According to N12-SX, a nanosheet of PtNiS$_4$ (space group P2/m) (1 monolayer) (remark: doubtful: this k-mesh is coarse for a metal) has an ionization energy of 6.6 eV.
According to r²SCAN, the (001) facet of orthorhombic YFeO$_3$ (10.3 Å thick film) (remark: doubtful) has an ionization energy of 4.3 eV.
According to r2SCAN+rVV10, a nanosheet of CdI$_2$ has an ionization energy of 6.6 eV.
At the HSE level, the (001) facet of GdFeO3-type YVO$_3$ (10.4 Å thick film) shows an ionization energy of 4.5 eV.
At the BLYP level, the (110) surface of Cs2KIrF6 (space group Fm-3m) (12.8 Å film) shows an ionization energy of 3.5 eV.
According to DFT-LDA, a nanosheet of ZrSnS$_3$Se (space group Pmn2$_1$) (5-layer-thick film) (remark: doubtful) has an ionization energy of 6.4 eV.
According to HSE, the (110) facet of In$_2$NAs (space group Pmc2$_1$) (13.5 Å thick film) has an ionization energy of 5.3 eV.
According to DFT-LDA, the (110) surface of chalcopyrite CuBSe2 (space group I-42d) (3.7 Å film) has an ionization energy of 5.9 eV.
At the EV93 level, a nanosheet of SnGeS$_2$Se$_2$ (space group P2$_1$/m) (1 monolayer) (remark: doubtful) shows an ionization energy of 5.9 eV.
According to EV93, the (11-20) surface of In2Ga2PSb3 (space group P3m1) (8.7 Å film) has an ionization energy of 4.5 eV.
At the TASK level, a sheet of WSTe (space group Imm2) (2 layers) shows an ionization energy of 4.7 eV.
At the r²SCAN level, the (001) facet of BeP$_2$ (space group P4$_1$2$_1$2) (17.0 Å thick film) shows an ionization energy of 5.6 eV.
According to HSE, the (010) facet of Rb$_2$PdO$_2$ (space group Immm) (6.1 Å thick film) has an ionization energy of 1.7 eV.
At the r2SCAN+D3(BJ)-ATM+SOC level, the (11-20) facet of F6Na2Th (space group P-31m, trigonal) (5.6 Å film) shows an ionization energy of 8.2 eV.
According to HISS, the (100) facet of ordered SrS$_{0.2}$Se$_{0.8}$ (space group I4/mmm) (6.5 Å thick film) has an ionization energy of 4.4 eV.
According to GGA-PBEsol, the (100) facet of PtGeS (space group Pca2$_1$) (11.7 Å thick film) has an ionization energy of 5.0 eV.
According to LDA+SOC, a nanosheet of WTe$_2$ (space group P-6m2) (2-layer-thick film) has an ionization energy of 4.7 eV.
According to GGA-PBEsol, the (010) surface of In4GaAs2Sb3 (space group Imm2) (8.9 Å film) has an ionization energy of 4.6 eV.
According to TM, the (100) surface of TlSe-type InGaSe2 (space group I4/mcm) (4.1 Å film) has an ionization energy of 5.4 eV.
According to r²SCAN, the (110) facet of rock salt ZnO (space group Fm-3m) (9.1 Å thick film) has an ionization energy of 5.3 eV. Measurements on ZnO (P63mc) find an ionisation energy of 7.92 eV.
According to GGA-PBEsol, the (11-20) facet of Cd$_2$Zn$_3$S$_3$Se$_2$ (space group R3m) (4.0 Å thick film) has an ionization energy of 5.9 eV.
At the HSE level, the (100) surface of CuIn2AsS2 (space group I-4m2) (4.1 Å film) shows an ionization energy of 5.7 eV.
According to WC, the (100) surface of In2GaAlTe4 (space group C2) (17.6 Å film) has an ionization energy of 4.8 eV.
At the DFT-LDA level, a nanosheet of WMoSSe$_3$ (space group P2$_1$/m) (2-layer-thick film) shows an ionization energy of 5.1 eV.